Computed values

rhombohedral Zr$_{3}$HfC$_{3}$N in R3m; DFT-r2SCAN; V$_{zz}$ at the Hf nucleus: 0.81 ×10²¹ V/m²; Hf quadrupolar asymmetry parameter η$_{Q}$: 0.00; magnitude of C$_{Q}$(Hf): 66.4 MHz; Hf NQR frequency ν$_{NQR}$ (highest line): 14.2 MHz; V$_{zz}$ at the N nucleus: -0.85 ×10²¹ V/m²; N quadrupolar asymmetry parameter η$_{Q}$: 0.00
trigonal calcium indium vanadium chloride CaInVCl$_{6}$ in P312; r²SCAN+U+rVV10; V$_{zz}$ at the Cl nucleus: 8.79 ×10²¹ V/m²; Cl quadrupolar asymmetry parameter η$_{Q}$: 0.55; magnitude of C$_{Q}$(Cl): 17.4 MHz; Cl NQR frequency ν$_{NQR}$ (highest line): 9.12 MHz
orthorhombic intermetallic BaLaAu$_{3}$ in Cmcm; DFT-r2SCAN; V$_{zz}$ at the Ba nucleus: -2.18 ×10²¹ V/m²; Ba quadrupolar asymmetry parameter η$_{Q}$: 0.67; magnitude of C$_{Q}$(Ba): 12.4 MHz; Ba NQR frequency ν$_{NQR}$ (highest line): 6.67 MHz; V$_{zz}$ at the La nucleus: 2.58 ×10²¹ V/m²; La quadrupolar asymmetry parameter η$_{Q}$: 0.63
monoclinic La$_{6}$Sb$_{2}$PSe$_{3}$ in C2/m; r²SCAN+rVV10; V$_{zz}$ at the Sb nucleus: 1.41 ×10²¹ V/m²; Sb quadrupolar asymmetry parameter η$_{Q}$: 0.13; magnitude of C$_{Q}$(Sb): 18.6 MHz; Sb NQR frequency ν$_{NQR}$ (highest line): 5.55 MHz; V$_{zz}$ at the P nucleus: 0.55 ×10²¹ V/m²; P quadrupolar asymmetry parameter η$_{Q}$: 0.59
tetragonal NiHfBC in P4/nmm; DFT-r2SCAN; V$_{zz}$ at the C nucleus: -1.85 ×10²¹ V/m²; C quadrupolar asymmetry parameter η$_{Q}$: 0.00
tetragonal La$_{8}$Po$_{3}$O$_{8}$Se in P4/mmm; DFT-r2SCAN; V$_{zz}$ at the Se nucleus: -3.77 ×10²¹ V/m²; Se quadrupolar asymmetry parameter η$_{Q}$: 0.00
Y2HfAlN in P4/mmm; DFT-r2SCAN; V$_{zz}$ at the Y nucleus: -12.1 ×10²¹ V/m²; Y quadrupolar asymmetry parameter η$_{Q}$: 0.30; V$_{zz}$ at the Hf nucleus: -61.3 ×10²¹ V/m²; Hf quadrupolar asymmetry parameter η$_{Q}$: 0.00; magnitude of C$_{Q}$(Hf): 4996 MHz; Hf NQR frequency ν$_{NQR}$ (highest line): 1071 MHz
monoclinic C$_{6}$H$_{4}$BrNO$_{3}$ in P2$_{1}$/c; r²SCAN+rVV10; V$_{zz}$ at the N nucleus: -2.45 ×10²¹ V/m²; N quadrupolar asymmetry parameter η$_{Q}$: 0.47; magnitude of C$_{Q}$(N): 1.21 MHz; N NQR frequency ν$_{NQR}$ (highest line): 1.05 MHz; V$_{zz}$ at the Br nucleus: 80.3 ×10²¹ V/m²; Br quadrupolar asymmetry parameter η$_{Q}$: 0.12
tetragonal intermetallic Cu$_{2}$PdGa in P4/mmm; DFT-r2SCAN; V$_{zz}$ at the Cu nucleus: -3.79 ×10²¹ V/m²; Cu quadrupolar asymmetry parameter η$_{Q}$: 0.62; magnitude of C$_{Q}$(Cu): 20.2 MHz; Cu NQR frequency ν$_{NQR}$ (highest line): 10.7 MHz; V$_{zz}$ at the Pd nucleus: -6.56 ×10²¹ V/m²; Pd quadrupolar asymmetry parameter η$_{Q}$: 0.00
cubic strontium copper rhodium oxide SrCu$_{3}$Rh$_{4}$O$_{12}$ in Im-3; r²SCAN+U; V$_{zz}$ at the Sr nucleus: 0.00 ×10²¹ V/m²; V$_{zz}$ at the Cu nucleus: -7.17 ×10²¹ V/m²; Cu quadrupolar asymmetry parameter η$_{Q}$: 0.16; magnitude of C$_{Q}$(Cu): 38.1 MHz; Cu NQR frequency ν$_{NQR}$ (highest line): 19.2 MHz; V$_{zz}$ at the Rh nucleus: 7.25 ×10²¹ V/m²
monoclinic sodium neptunium tin sulfide Na$_{2}$NpSnS$_{4}$ in P2/m; DFT-r2SCAN; V$_{zz}$ at the Sn nucleus: 1.34 ×10²¹ V/m²; Sn quadrupolar asymmetry parameter η$_{Q}$: 0.59
tetragonal Cu$_{4}$LaGeP$_{2}$ in P4/nmm; DFT-r2SCAN; V$_{zz}$ at the La nucleus: -0.76 ×10²¹ V/m²; La quadrupolar asymmetry parameter η$_{Q}$: 0.00; magnitude of C$_{Q}$(La): 3.77 MHz; La NQR frequency ν$_{NQR}$ (highest line): 0.808 MHz; V$_{zz}$ at the Cu nucleus: 0.99 ×10²¹ V/m²; Cu quadrupolar asymmetry parameter η$_{Q}$: 0.43